Simulation summary

According to r2SCAN, a self-localized hole in Aurivillius-phase SrBi₂Nb₂O₉ (space group Cmc2₁, No. 36) has a trapping energy of 0.55 eV, a level position above the VBM of 1.68 eV, a structural distortion energy ΔE_dist of 1.13 eV and a hopping barrier of 0.39 eV. At the r2SCAN+rVV10 level, Ba(H2PO2)2 (space group Ccce) shows a layer thickness d (between outermost atomic centres) of 6.25 Å, an interlayer spacing in the crystal of 7.53 Å and a closest interlayer contact distance of 2.08 Å. At the r2SCAN level, silver subfluoride (Ag₂F) (space group P3̄m1, No. 164) shows a dNN(Ag–F) of 2.46 Å. According to r2SCAN+rVV10 with HSE06 band edges, the V_{S} defect in Hg₃TeS₂ (space group Cc, No. 9) (4a site (0.39, 0.26, 0.64), most favorable growth conditions for the defect) (remark: further charges may be stable) has a ΔHf (EF = E_VBM + Eg/2) of 0.08 eV. According to r2SCAN+rVV10 with HSE06 band edges, the Cdᵢ defect in CdZnTe₂ (space group Cm, No. 8) has a luminescence band width at 300 K for capture of a hole by the defect with charge 0 of 0.25 eV. At the r2SCAN level, the (10-11) surface of Na3As (space group P63/mmc) (ending in Na over 2 Na, from the bulk band edges) shows an IP of 2.7 eV. At the RPA+ on r2SCAN's orbitals level, Arᵢ migration in Ge (diamond-cubic, net charge 0) shows a 3D migration barrier of 1.30 eV. According to r2SCAN, the (110) surface of KV4O8 (space group I4/m) (ending in half a plane of K over O) has a specific surface energy of 0.7 J m-2. At the HSE06 level, Sr₃Ga₂P₄(001) (space group C2/c, No. 15) (outermost layer half a plane of Sr, subsurface GaP, from the bulk band edges) shows an IP of 3.7 eV. At the r2SCAN level, a single silver impurity atom in B2 NiAl (remark: it replaces Al) shows a solution enthalpy at the solid solubility limit of 0.82 eV and a ΔV on adding the solute of 4.5 Å³ per solute atom. According to r2SCAN with HSE06 band edges, interstitial H in Ag8GeS6 (space group Pna21) (in the growth that favours it most) has a ΔHf (EF = E_VBM + Eg/2) of 0.98 eV. According to r2SCAN+rVV10, Ca₂NiZn (space group R3m, No. 160) has a strain ε of the layer when freed from the bulk of 0.8 %, an interlayer spacing in the crystal of 7.21 Å and a closest interlayer contact distance of 4.16 Å.